Relaxed structures from a DFT study of Sn on Ni's site at the 1/2⟨110⟩ edge dislocation in Ni (Fm-3m)

They can include metastable forms and reference structures, such as a clean host or a free molecule. Learned potentials proposed many of the starting structures, and made any amorphous part.

The defect in the perfect supercell (Ni287Sn, net moment 182 μB), relaxed in RPBE with the first 48 atoms held:
288
Lattice="20.1097 0 0 10.0548 18.4719 0 0 0 8.7077" pbc="T T T"
Ni 5.027 6.157 0
Ni 7.541 6.157 0
Ni 10.055 6.157 0
Ni 12.569 6.157 0
Ni 8.798 2.052 0.726
Ni 16.339 8.21 0.726
Ni 18.853 8.21 0.726
Ni 21.367 8.21 0.726
Ni 18.853 14.367 0.726
Ni 7.541 4.105 1.451
Ni 10.055 4.105 1.451
Ni 17.596 10.262 1.451
Ni 20.11 10.262 1.451
Ni 8.798 0 2.177
Ni 6.284 6.157 2.177
Ni 8.798 6.157 2.177
Ni 11.312 6.157 2.177
Ni 18.853 12.315 2.177
Ni 15.082 8.21 2.903
Ni 17.596 8.21 2.903
Ni 20.11 8.21 2.903
Ni 22.623 8.21 2.903
Ni 8.798 4.105 3.628
Ni 18.853 10.262 3.628
Ni 5.027 6.157 4.354
Ni 7.541 6.157 4.354
Ni 10.055 6.157 4.354
Ni 12.569 6.157 4.354
Ni 8.798 2.052 5.08
Ni 16.339 8.21 5.08
Ni 18.853 8.21 5.08
Ni 21.367 8.21 5.08
Ni 18.853 14.367 5.08
Ni 7.541 4.105 5.805
Ni 10.055 4.105 5.805
Ni 17.596 10.262 5.805
Ni 20.11 10.262 5.805
Ni 8.798 0 6.531
Ni 6.284 6.157 6.531
Ni 8.798 6.157 6.531
Ni 11.312 6.157 6.531
Ni 18.853 12.315 6.531
Ni 15.082 8.21 7.257
Ni 17.596 8.21 7.257
Ni 20.11 8.21 7.257
Ni 22.623 8.21 7.257
Ni 8.798 4.105 7.982
Ni 18.853 10.262 7.982
Ni 2.535 0.01 0.004
Ni 5.039 0.004 0.003
Ni 7.544 0.001 0.001
Ni 10.051 0.001 0.001
Ni 12.557 0.004 0.003
Ni 15.06 0.011 0.004
Ni 0.043 0.071 0.018
Ni 17.552 0.071 0.018
Ni 15.08 6.162 0
Ni 22.625 6.161 0
Ni 7.537 12.292 0.006
Ni 10.058 12.292 0.007
Ni 12.571 12.311 0
Ni 15.085 12.313 -0.001
Ni 17.597 12.314 -0.001
Ni 20.109 12.314 -0.001
Ni 22.621 12.313 -0.001
Ni 25.135 12.311 0
Ni 1.274 2.081 0.73
Ni 3.779 2.059 0.728
Ni 6.287 2.054 0.727
Ni 11.308 2.054 0.727
Ni 13.816 2.059 0.728
Ni 16.321 2.081 0.73
Ni 18.853 2.078 0.722
Ni 6.283 8.207 0.728
Ni 8.798 8.204 0.729
Ni 11.312 8.207 0.728
Ni 13.825 8.211 0.727
Ni 23.88 8.21 0.727
Ni 11.319 14.363 0.731
Ni 13.833 14.366 0.724
Ni 16.343 14.366 0.725
Ni 21.362 14.366 0.724
Ni 23.873 14.367 0.723
Ni 26.387 14.362 0.73
Ni 8.797 14.299 0.777
Ni 17.594 4.118 1.448
Ni 20.112 4.118 1.448
Ni 2.519 4.114 1.453
Ni 5.03 4.108 1.453
Ni 12.565 4.108 1.452
Ni 15.076 4.114 1.453
Ni 7.54 10.252 1.457
Ni 10.056 10.252 1.457
Ni 12.569 10.261 1.453
Ni 15.083 10.262 1.451
Ni 22.622 10.262 1.451
Ni 25.136 10.261 1.453
Ni 10.1 16.422 1.514
Ni 12.594 16.423 1.455
Ni 15.096 16.42 1.453
Ni 17.6 16.42 1.452
Ni 20.105 16.42 1.452
Ni 22.609 16.421 1.453
Ni 25.111 16.423 1.455
Ni 27.605 16.421 1.514
Ni 1.276 0.013 2.179
Ni 3.782 0.004 2.181
Ni 6.29 0.002 2.179
Ni 11.306 0.002 2.179
Ni 13.813 0.004 2.18
Ni 16.319 0.013 2.179
Ni 18.852 0.008 2.17
Ni 3.772 6.16 2.178
Ni 13.824 6.16 2.178
Ni 16.338 6.162 2.176
Ni 18.853 6.163 2.175
Ni 21.368 6.162 2.176
Ni 8.798 12.289 2.2
Ni 11.311 12.311 2.181
Ni 13.828 12.313 2.176
Ni 16.341 12.313 2.176
Ni 21.365 12.313 2.175
Ni 23.877 12.313 2.175
Ni 26.394 12.312 2.181
Ni 2.521 2.059 2.906
Ni 5.032 2.055 2.905
Ni 7.543 2.054 2.904
Ni 10.053 2.054 2.904
Ni 12.563 2.055 2.905
Ni 15.074 2.059 2.906
Ni 17.592 2.061 2.892
Ni 20.113 2.061 2.892
Ni 5.027 8.209 2.904
Ni 7.54 8.206 2.906
Ni 10.055 8.205 2.906
Ni 12.568 8.21 2.904
Ni 10.06 14.36 2.922
Ni 12.578 14.364 2.901
Ni 15.088 14.365 2.9
Ni 17.598 14.366 2.902
Ni 20.108 14.366 2.902
Ni 22.617 14.365 2.9
Ni 25.128 14.364 2.9
Ni 27.645 14.36 2.923
Ni 3.773 4.108 3.63
Ni 6.286 4.106 3.629
Ni 11.31 4.106 3.629
Ni 13.822 4.108 3.63
Ni 16.338 4.109 3.625
Ni 18.853 4.114 3.62
Ni 21.368 4.108 3.625
Ni 6.283 10.259 3.631
Ni 8.798 10.253 3.637
Ni 11.313 10.259 3.631
Ni 13.828 10.259 3.627
Ni 16.341 10.261 3.627
Ni 21.365 10.261 3.627
Ni 23.877 10.259 3.627
Ni 11.347 16.419 3.629
Ni 13.844 16.42 3.629
Ni 16.346 16.419 3.628
Ni 18.853 16.419 3.628
Ni 21.36 16.42 3.628
Ni 23.861 16.42 3.628
Ni 26.358 16.42 3.628
Ni 28.907 16.42 3.628
Ni 0.005 0.008 4.334
Ni 17.589 0.008 4.334
Ni 2.523 0.003 4.357
Ni 5.033 0.002 4.357
Ni 7.543 0.001 4.355
Ni 10.053 0.001 4.355
Ni 12.562 0.002 4.356
Ni 15.072 0.003 4.357
Ni 15.082 6.158 4.353
Ni 17.596 6.162 4.351
Ni 20.11 6.162 4.351
Ni 22.623 6.157 4.353
Ni 7.538 12.306 4.365
Ni 10.058 12.307 4.365
Ni 12.576 12.308 4.351
Ni 15.087 12.312 4.352
Ni 17.598 12.313 4.353
Ni 20.108 12.313 4.353
Ni 22.619 12.312 4.351
Ni 25.129 12.308 4.351
Ni 1.256 2.056 5.076
Ni 3.773 2.054 5.081
Ni 6.286 2.054 5.081
Ni 11.31 2.054 5.081
Ni 13.822 2.054 5.081
Ni 16.339 2.056 5.076
Ni 18.853 2.079 5.057
Ni 6.283 8.205 5.08
Ni 8.798 8.204 5.082
Ni 11.313 8.205 5.08
Ni 13.827 8.207 5.079
Ni 23.879 8.207 5.079
Ni 8.798 14.359 5.087
Ni 11.331 14.355 5.078
Ni 13.837 14.363 5.076
Ni 16.345 14.365 5.078
Ni 21.361 14.365 5.077
Ni 23.868 14.363 5.076
Ni 26.374 14.355 5.077
Ni 10.1 16.418 5.742
Ni 27.605 16.419 5.742
Ni 2.514 4.106 5.804
Ni 5.028 4.105 5.806
Ni 12.568 4.105 5.806
Ni 15.081 4.106 5.804
Ni 17.595 4.115 5.799
Ni 20.111 4.115 5.8
Ni 7.539 10.249 5.809
Ni 10.057 10.249 5.809
Ni 12.574 10.253 5.804
Ni 15.085 10.259 5.804
Ni 22.62 10.259 5.804
Ni 25.131 10.253 5.804
Ni 12.594 16.416 5.802
Ni 15.096 16.419 5.804
Ni 17.6 16.419 5.805
Ni 20.105 16.419 5.805
Ni 22.609 16.419 5.804
Ni 25.11 16.416 5.802
Ni 1.263 0.005 6.527
Ni 3.778 0 6.533
Ni 6.288 0.001 6.532
Ni 11.307 0.001 6.532
Ni 13.817 0.001 6.533
Ni 16.331 0.005 6.527
Ni 18.852 0.07 6.48
Ni 3.77 6.157 6.53
Ni 13.826 6.157 6.53
Ni 16.338 6.161 6.529
Ni 18.853 6.163 6.528
Ni 21.367 6.161 6.529
Ni 8.798 12.29 6.535
Ni 11.329 12.286 6.527
Ni 13.834 12.309 6.529
Ni 16.343 12.312 6.53
Ni 21.363 12.313 6.529
Ni 23.871 12.309 6.529
Ni 26.376 12.286 6.527
Ni 17.592 2.076 7.25
Ni 10.098 14.297 7.239
Ni 27.607 14.297 7.239
Ni 2.516 2.056 7.256
Ni 5.03 2.054 7.258
Ni 7.542 2.053 7.257
Ni 10.054 2.053 7.257
Ni 12.566 2.054 7.258
Ni 15.08 2.056 7.256
Ni 20.113 2.076 7.25
Ni 5.025 8.206 7.257
Ni 7.54 8.204 7.259
Ni 10.056 8.204 7.259
Ni 12.57 8.206 7.257
Ni 12.59 14.357 7.253
Ni 15.094 14.363 7.254
Ni 17.599 14.366 7.256
Ni 20.106 14.366 7.256
Ni 22.612 14.363 7.254
Ni 25.115 14.357 7.253
Ni 3.772 4.106 7.982
Ni 6.285 4.105 7.982
Ni 11.311 4.106 7.982
Ni 13.824 4.107 7.982
Ni 16.336 4.116 7.979
Ni 18.853 4.118 7.978
Ni 21.37 4.116 7.979
Ni 8.798 10.249 7.987
Ni 6.281 10.251 7.985
Ni 11.315 10.251 7.985
Ni 13.827 10.261 7.982
Ni 16.34 10.262 7.982
Ni 21.366 10.262 7.982
Ni 23.879 10.261 7.982
Ni 11.398 16.419 7.983
Ni 13.861 16.419 7.982
Ni 16.35 16.419 7.982
Ni 18.853 16.419 7.982
Ni 21.355 16.42 7.982
Ni 23.844 16.42 7.982
Ni 26.307 16.42 7.982
Sn 28.907 16.42 7.982
Ni 17.595 6.163 8.706
Ni 20.111 6.163 8.706
